La2Ni2Pd5In (P4/mbm) by r2SCAN meta-GGA -> volume per atom 17.8 Å3/atom
KTl2InBr4 (P2/m) by r2SCAN+rVV10 -> calculated minimum direct band gap 1.92 eV, calculated band gap with SOC 1.76 eV
TiCrGaC (P-3m1) by r2SCAN meta-GGA -> heat of formation -0.46 eV atom⁻¹
Ba8RhP3Br4 (R-3m) by r2SCAN+rVV10 -> heat of formation -1.67 eV atom⁻¹